{"compound": "PtGeIrAsS2", "space_group": "Pc", "system": "temperature: 300, grain: 20", "method": "Boltzmann equation in r²SCAN+rVV10", "directionally averaged lattice thermal conductivity κ_L at 300 K from the r2SCAN phonon BTE [W m-1 K-1]": 27.20, "lattice thermal conductivity along the least conductive direction at 300 K (BTE, r2SCAN) [W m-1 K-1]": 25.64, "anisotropy factor κ_lat(max)/κ_lat(min) at T = 300 K from the BTE with the r2SCAN meta-GGA": 1.13, "average phonon linewidth-to-frequency ratio at 300 K from the Boltzmann transport equation with r2SCAN [%]": 0.24, "proportion of κ_L due to wave-like phonon tunnelling at 300 K (Boltzmann equation, r2SCAN) [%]": 0.18, "orientationally averaged lattice contribution to the thermal conductivity for a crystallite size of 20 nm at 300 K (vdW-corrected r2SCAN) [W m-1 K-1]": 4.23}